Simulation summary

| formula | symmetry | case | functional | remark | isotropic hf interaction constant a of ⁶⁹Ga [MHz] | Ga-69 dipolar hyperfine constant A_dip (A∥ = A_iso + 2A_dip) [MHz] |
|---|---|---|---|---|---|---|
| wurtzite GaN | No. 186 | Rh-on-Ga substitution (Rh_Ga), charge -1, spin 3/2, about C3v symmetry, nucleus: Ga with 4 N at 1.95 to 1.97 Å, 5.16 Å from the atom with the most spin | DD-PBE0 on HSE06 geometries | the isotropic part lacks core polarization | -1.88 | 0.20 |